DFT results

r2SCAN-D4//ωB97X-D3(BJ) gives the gas-phase dissociative electron attachment e⁻ + SiMe3(dmae) → SiMe2(dmae) + CH3⁻ (dmae: 2-dimethylaminoethoxo) (remark: not checked against measurements) an E$_{th}$ (thermochemical, 0 K) of 3.72 eV. CCSD(T)//ωB97X-D3(BJ) predicts that the gas-phase ion-pair formation e⁻ + BBr2(SH) → BBr2⁺ + SH⁻ + e⁻ (remark: not checked against measurements) has an E$_{th}$ (thermochemical, 0 K) of 9.30 eV. PBE0-D3(BJ)//ωB97X-D3(BJ) gives the gas-phase DEA channel HfCl$_{2}$(NH$_{3}$) + e⁻ → HfCl$_{2}$⁻ + NH$_{3}$ (remark: not checked against measurements) an E$_{th}$ (thermochemical, 0 K) of -0.40 eV. r2SCAN-D4//ωB97X-D3(BJ) gives the gas-phase DEA channel As(NH$_{2}$)$_{3}$ + e⁻ → As(NH$_{2}$)$_{2}$⁻ + NH$_{2}$ (remark: not checked against measurements) an E$_{th}$ (thermochemical, 0 K) of 2.30 eV. B2GP-PLYP-D3(BJ)//ωB97X-D3(BJ) predicts that the gas-phase DEA reaction TaF$_{3}$ + e⁻ → TaF$_{2}$ + F⁻ (remark: not checked against measurements; a ground state's spin is unsure) has an E$_{th}$ (thermochemical, 0 K) of 3.25 eV. B2GP-PLYP-D3(BJ)//ωB97X-D3(BJ) gives the gas-phase electron–CoCl$_{2}$(C$_{2}$H$_{4}$) collision process yielding the CoCl(C$_{2}$H$_{4}$)⁺ fragment ion, a neutral Cl atom and 2 free electrons (remark: not checked against measurements) an E$_{th}$ (thermochemical, 0 K) of 11.14 eV. CCSD(T)//ωB97X-D3(BJ) predicts that the gas-phase dissociative electron attachment e⁻ + ZrMe → Zr + CH3⁻ (remark: not checked against measurements; a ground state's spin is unsure; spin-contaminated; an atom's spin-orbit lowering may be too small) has an E$_{th}$ (thermochemical, 0 K) of 2.52 eV. B2GP-PLYP-D3(BJ)//ωB97X-D3(BJ) predicts that the polar dissociation of an isolated RhH(CO)$_{3}$ molecule to RhH(CO)$_{2}$⁻ and CO⁺ by electron impact (remark: not checked against measurements) has an E$_{th}$ (thermochemical, 0 K) of 14.22 eV. B2GP-PLYP-D3(BJ)//ωB97X-D3(BJ) predicts that the gas-phase electron-impact dissociative ionization e + SeH(SH) → SeH⁺ + SH + 2e (remark: not checked against measurements) has an E$_{th}$ (thermochemical, 0 K) of 11.99 eV. PBE0-D3(BJ)//ωB97X-D3(BJ) gives the gas-phase electron-impact dissociative ionization e + ScCl$_{2}$(NCO) → ScCl$_{2}$⁺ + NCO + 2e (remark: not checked against measurements) an E$_{th}$ (thermochemical, 0 K) of 12.27 eV. PBE0-D3(BJ)//ωB97X-D3(BJ) gives the gas-phase electron–LaHCl$_{2}$ collision process yielding the LaCl$_{2}$⁺ fragment ion, a neutral H atom and 2 free electrons (remark: not checked against measurements) an E$_{th}$ (thermochemical, 0 K) of 8.71 eV. PBE0-D3(BJ)//ωB97X-D3(BJ) predicts that the gas-phase dissociative ionization e⁻ + Mo(PF3)3 → Mo(PF3)2⁺ + PF3 + 2 e⁻ (remark: not checked against measurements; a ground state's spin is unsure) has an E$_{th}$ (thermochemical, 0 K) of 9.46 eV. ωB97M-V//ωB97X-D3(BJ) gives the gas-phase dissociative ionization e⁻ + Si(O)MeCl → Si(O)Me + Cl⁺ + 2 e⁻ (remark: not checked against measurements) an E$_{th}$ (thermochemical, 0 K) of 17.59 eV. B2GP-PLYP-D3(BJ)//ωB97X-D3(BJ) gives the process CHF$_{2}$CH$_{2}$(g) + e⁻ → C$_{2}$H$_{3}$F(g) + F⁺(g) + 2e⁻ (parent molecule: 2,2-difluoroethyl radical) (remark: not checked against measurements) an E$_{th}$ (thermochemical, 0 K) of 19.62 eV. ωB97M-V//ωB97X-D3(BJ) gives the gas-phase DEA reaction TaFCl$_{3}$ + e⁻ → TaFCl$_{2}$ + Cl⁻ (remark: not checked against measurements; a ground state's spin is unsure; spin-contaminated) an E$_{th}$ (thermochemical, 0 K) of 0.61 eV. PBE0-D3(BJ)//ωB97X-D3(BJ) gives the gas-phase dissociative electron attachment e⁻ + Mg(SMe)2 → Mg(SMe) + SMe⁻ (remark: not checked against measurements) an E$_{th}$ (thermochemical, 0 K) of 1.35 eV.